Calculations on the Sc₃NiGa₃Ge₂ (101̄0) surface (P6̄2m) (5.7 Å film) with r²SCAN yield a mean nearest-neighbour distance of 2.576 Å, a separation of the film's two opposite outermost atomic planes of 4.360 Å and a shortest nearest-neighbor distance of 2.533 Å. Calculations on a lanthanum-for-hafnium substitution (site 1 of 2) in HfSnS₄ (P3m1) (1 in 6) with r²SCAN+D3(BJ) yield a lattice parameter a of 3.663 Å, a unit-cell parameter c of 23.69 Å, a mean distance between the dopant and its 6 nearest neighbours of 2.934 Å and a ΔV/V (per-atom volumes) of 0.456 %. With r²SCAN, we obtain for a neutral gold vacancy in AuCu₃Zn₄ (P4/mmm) (32-atom cell, from the pure elements) a ΔEf of 1.11 eV. Calculations on a rubidium-for-potassium substitution in KNaSr₂Cl₆ (R3) (1 in 4) with HSE (remark: doubtful: it includes the strain energy of another functional's geometry) yield an energy of substitution of 0.05 eV.